DFT results

r2SCAN+SOC predicts that Nb3Cr [Fm-3m] has a DOS within ~0.2 eV of E_F of 1.244 states/eV per atom and an avg. Fermi velocity v_F of 4.826 10⁵ m/s.
HSE06 predicts that a boron atom occupying a silicon lattice site (next to 1 Ge, 2 Si and 1 Sn) in Si4Ge3Sn [Cmm2] (1 of 16 replaced) has a theoretical maximum gap around the Fermi energy of 0.479 eV and a theoretical HOMO-LUMO energy gap ΔE_HL of 0.000 eV.
LDA gives a neutral Se vacancy (site 7 of 7) in In4Ga4SSe7 [P1] (32-atom cell, from the pure elements) (remark: doubtful: it includes the strain energy of another functional's geometry) a defect formation enthalpy ΔH_f of 2.28 eV.
mBEEF gives SrSiO3 [P-1] (remark: doubtful: it includes the strain energy of another functional's geometry) a formation energy per atom of -3.31 eV/atom. In experiments on SrSiO3 (C2/c), the formation enthalpy is -1633.9 kJ/mol (298 K).
SCAN+rVV10 predicts that a zirconium atom occupying a hafnium lattice site (site 2 of 4) in Hf4S3Se4Te [P3m1] (1 of 12 replaced) has a substitution energy of -0.12 eV.
r2SCAN+rVV10 gives a neutral Zn vacancy (site 3 of 7) in MgZn7O8 [Cm] (32-atom cell, from the pure elements) (remark: doubtful: it includes the strain energy of another functional's geometry) a defect formation enthalpy ΔH_f of 6.17 eV.
rMS-RPBEl gives the (100) surface of La4InTe3 [I4/mmm] (16.0 Å film) a workfunction of 2.90 eV.
HSE06 gives a neutral gallium vacancy defect (next to 4 As) in Ga2Al3PAs4 [Imm2] (simulation box of 30 atoms) a theoretical maximum gap around the Fermi energy of 1.638 eV and a theoretical HOMO-LUMO energy gap ΔE_HL of 0.000 eV.
HSE12 predicts that In2SeS [Pmn21] has a theoretical minimum vertical band gap of 2.608 eV and a hole effective mass (harmonic mean over directions) of 0.649 m₀.
rMS-RPBEl gives Mn2FeSn(110) [F-43m] (d_slab = 8.4 Å) a DOS within ~0.2 eV of E_F of 0.629 states/eV per atom, a spin polarisation in the vicinity of the Fermi level of -26.05 % and a largest local spin magnetic moment μ_spin of 4.024 Bohr magnetons.
PBEsol predicts that Ge substituting for P in Al3N2P [I-4m2] (1 in 9) has a substitution energy of 2.10 eV.
SCAN+rVV10 gives a neutral calcium vacancy defect (site 1 of 2) in Ca8AuBi5 [I-4] (28-atom simulation cell, with respect to the elemental phases) (remark: doubtful: it includes the strain energy of another functional's geometry) a defect formation enthalpy ΔH_f of 2.79 eV.
HSE06+D3(BJ) gives a neutral tellurium vacancy defect (site 1 of 3) in SbGaTe3 [P-1] (simulation box of 30 atoms) a theoretical maximum gap around the Fermi energy of 0.793 eV and a theoretical HOMO-LUMO energy gap ΔE_HL of 0.793 eV.
vdW-DF gives Mg8SiGe3 [Pm-3m] a bulk modulus B of 51 GPa.
HISS+SOC predicts that BaCa3Ge2(010) [Pmc21] (d_slab = 9.0 Å) (remark: doubtful: it includes the strain energy of another functional's geometry) has a surface formation energy of 0.64 J/m².
r²SCAN gives S substituting for B (site 2 of 4) in B3Si [Imma] (1 in 48) a lattice parameter a of 8.371 angstrom, a length of lattice vector b of 12.66 angstrom, a c-axis length of 6.218 angstrom, an avg. dopant–NN distance (6 neighbors) of 2.345 angstrom and a volume change per atom of 1.114 %.